First-principles data

tetragonal actinium oxide iodide (AcOI) (P4/nmm) by HSE06 hybrid DFT => theoretical least direct gap 4.80 eV